Calculated properties

Task: estimate the HSE06 hybrid DFT result for TiMo₂Al₂ in #127 (-1.2% biaxial strain in the (110) plane).
Answer: volume per atom 15.0 Å3/atom

Q: What does DFT-LDA give for CeSc₂In₃ in #123?
A: The D(E) averaged from about 0.2 eV below to about 0.2 eV above E_F is 1.619 states/eV per atom.

Q: What does M08-HX give for In₄Al₂Sb₃As₃ in #115?
A: The calculated bandgap energy is 2.74 eV.

Task: estimate the PBE0 result for CO₂ in #136 (at 2 GPa).
Answer: calculated bandgap energy 9.96 eV

Q: What does r2SCAN-L give for Na₂YBiTe₄ in #10?
A: The volume per atom is 32.2 Å3/atom.

Task: estimate the DFT-LDA result for MgZnSiAl₂ in #107.
Answer: volume per atom 17.1 Å3/atom

Task: estimate the r2SCAN meta-GGA result for Li₄TiS₄ in #121.
Answer: C13 17.37 GPa, C33 33.71 GPa, C44 13.03 GPa, ν_H 0.268, aggregate compressional wave velocity V_P 5.072 km s⁻¹ and aggregate shear-wave velocity V_S 2.854 km s⁻¹

Q: What does MACE-MPA-0 (machine-learned potential) give for V₂CrP₆ in #191 (remark: doubtful: it relaxed to a cell whose proportions differ from the given one's by over 8%)?
A: The lowest zone-centre optic mode frequency (negative when imaginary) is -208.7 1/cm.

Q: What does r2SCAN+D3(BJ) give for C₆H₃I₃ in #19 (at 1.5 GPa) (remark: without LO-TO splitting)?
A: The highest optical phonon frequency at Γ is 3196 1/cm.

Q: What does r2SCAN meta-GGA give for Ag₅Si in #38 (+3% uniaxial strain along [100], other dimensions held)?
A: The D(E) averaged from about 0.2 eV below to about 0.2 eV above E_F is 0.291 states/eV per atom, the strain energy E_s is 5.894 meV per atom and the stress along the uniaxial loading direction (positive for tension) is 3.694 GPa.

Q: What does HSE06 hybrid DFT give for Ga₆As₃P₂Sb in #8?
A: The strong-absorption onset (α = 10 μm⁻¹) is 1.947 eV, the reflectivity R(λ = 589 nm) is 39.67 %, the n at 589 nm is 4.312, the extinction coefficient at 589 nm is 0.613, the n at 193 nm is 1.409 and the extinction coefficient at 193 nm is 2.809.

Task: estimate the PET-OMat-S (machine-learned potential) result for Hg₅Mg₂Te₇ in #166 (remark: without LO-TO splitting).
Answer: highest optical phonon frequency at Γ 221 1/cm

Task: estimate the r2SCAN meta-GGA result for MnFe4Co4Ni in P4mm (+1.5% uniaxial strain along [110]).
Answer: net spin moment 2.13 μB/atom

Task: estimate the MACE-MPA-0 (machine-learned potential) result for Cu₂CoSnS₄ in #42 (-3% uniaxial strain along [010]).
Answer: strain energy E_s 3.668 meV per atom and stress along the uniaxial loading direction (positive for tension) -1.938 GPa

Task: estimate the MACE-MPA-0 (machine-learned potential) result for Ru₃NiGe₄ in #6.
Answer: G_VRH 75.78 GPa, modulus of elasticity (Hill average) 194.6 GPa, ν_H 0.284, aggregate compressional wave velocity V_P 5.233 km s⁻¹, aggregate shear-wave velocity V_S 2.875 km s⁻¹ and elastic-constant Debye temperature T_D 388.9 K

Task: estimate the DFT (PBEsol) result for Sr₂Mg₂ZnIn₃Si₄ in #8.
Answer: formation energy -0.17 eV per atom

Task: estimate the DFT (PBEsol) result for GeC₂P₄ in #224.
Answer: formation energy 1.49 eV per atom

Task: estimate the PET-MAD-S 1.6 (machine-learned potential) result for VHfCN in #160 (remark: without LO-TO splitting).
Answer: highest optical phonon frequency at Γ 704 1/cm

Q: What does r2SCAN meta-GGA give for TiCoGa₂ in #63 (on the lattice of ZrCoGa2)?
A: The average nearest-neighbor distance is 2.456 Å and the mean Ti-site bond distance (CN = 13) is 2.953 Å.

Q: What does r2SCAN+D3(BJ) give for C₉H₅N in #2 (-1.5% biaxial strain in the (001) plane)?
A: The maximum first-shell bond length around hydrogen is 1.085 Å and the lattice strain perpendicular to the (001) planes is 1.184 %.

Q: What does r2SCAN meta-GGA give for ZnSnO₃ in #155 (on the lattice of ZnPbO3)?
A: The C33 is 207.6 GPa, the C44 is 35.82 GPa, the ν_H is 0.351, the aggregate compressional wave velocity V_P is 5.129 km s⁻¹, the aggregate shear-wave velocity V_S is 2.454 km s⁻¹ and the elastic-constant Debye temperature T_D is 355.7 K.

Q: What does r2SCAN meta-GGA give for ZnNbVO₆ in #8 (remark: doubtful)?
A: The CBM effective mass is 2.44 mₑ.

Q: What does r2SCAN meta-GGA give for VWZr2C4 in R-3m?
A: The formation energy is -0.63 eV per atom.

Q: What does DFT (PBEsol) give for ordered In₀.₅Ga₀.₂₅Al₀.₂₅P in #160 (+1.6% biaxial strain in the (0001) plane, other dimensions held)?
A: The calculated minimum direct band gap is 0.703 eV.